Calculated properties

Crystal	Symmetry	Method	Result
Sr$_{2}$Cu(BO$_{3}$)$_{2}$	#12	DFT-HSE06	computed smallest direct gap 4.10 eV
RbNaGe$_{2}$As$_{2}$	#156	r2SCAN+rVV10	splitting of the top two valence bands 0.81 eV
TiNiRhGa	#119	DFT-r2SCAN	enthalpy of formation -0.72 eV atom⁻¹
SrYGa4	I-4m2	DFT-r2SCAN	enthalpy of formation -0.62 eV atom⁻¹